hydroxylated wurtzite ZnO(0001), with 5.6 bridging OH per nm², surface Zn atom (bonded to 3 O, and to C of the adsorbate; 1.0 Å below the adsorbate-free surface's top heavy atom) beside reacted GaEt3 (split into C4H10Ga (on O) and C2H5 (on Zn)), coverage 0.92 per nm²
functional: r2SCAN+rVV10
remark: the slab has an unscreened polarization field; other products may be lower
shortest bond length Zn-O: 1.98 Å
longest bond length Zn-O: 2.14 Å
bond length Zn-C (to the adsorbate): 2.00 Å